{"compound": "Hf2AuB2", "space_group": "Cmmm", "method": "r2SCAN meta-GGA", "wavelength (dip in reflectance) [nm]": 440, "reflectance (dip in reflectance) [%]": 35}
{"compound": "MgAl7", "space_group": "Fm-3m", "method": "r2SCAN meta-GGA", "wavelength (dip in reflectance) [nm]": 700, "reflectance (dip in reflectance) [%]": 76}
{"compound": "Y4PNS2", "space_group": "P2/m", "method": "r2SCAN meta-GGA", "wavelength (dip in reflectance) [nm]": 540, "reflectance (dip in reflectance) [%]": 10}
{"compound": "Zr4Pt2N", "space_group": "Fd-3m", "method": "r2SCAN meta-GGA", "wavelength (dip in reflectance) [nm]": 420, "reflectance (dip in reflectance) [%]": 41}
{"compound": "Sc8AsTe4Se3", "space_group": "R-3m", "method": "r2SCAN meta-GGA", "wavelength (dip in reflectance) [nm]": 490, "reflectance (dip in reflectance) [%]": 22}
{"compound": "Zr3O", "space_group": "P6_322", "method": "r2SCAN meta-GGA", "wavelength (dip in reflectance) [nm]": 690, "reflectance (dip in reflectance) [%]": 51}
{"compound": "Sc4Ag3Au", "space_group": "P4/mmm", "method": "r2SCAN meta-GGA", "wavelength (dip in reflectance) [nm]": 530, "reflectance (dip in reflectance) [%]": 29}
{"compound": "ScMgB", "space_group": "P-3m1", "method": "r2SCAN meta-GGA", "wavelength (dip in reflectance) [nm]": 400, "reflectance (dip in reflectance) [%]": 40}